First-principles data

Within transition-state theory on r2SCAN+rVV10 (no better than guessing on published processes), the initial uptake of Mo(C6H6)2 with no inhibitor on amorphous MoO3 with 4.1 OH per nm² (a model of molybdenum's native oxide) versus amorphous SiO2 with 4.1 OH per nm² (precursor at 10 Pa) (remark: this method missed its lab check on sticking probabilities; first steps on ideal surfaces, not a film's selectivity; one patch of a glass that a learned potential made; the limits are for a further step that takes 1 s or no time; the slab has a lower form; this approach missed its lab check on selectivity; uptake on SiO2 may be too low; uptake on oxidised Mo may be too high) is found to have a lower limit of the base-10 logarithm of the rate of uptake on oxidised Mo relative to that on SiO₂ at 150 °C of 4.4, a lower limit of the base-10 logarithm of the rate of uptake on oxidised Mo relative to that on SiO₂ at 250 °C of 4.4, a lower limit of the base-10 logarithm of the rate of uptake on oxidised Mo relative to that on SiO₂ at 350 °C of 4.4, an upper limit of lg(R_Mo,ox/R_SiO₂) at T = 150 °C of 7.3, an upper limit of lg(R_Mo,ox/R_SiO₂) at T = 250 °C of 9.4 and an upper limit of lg(R_Mo,ox/R_SiO₂) at T = 350 °C of 10.7.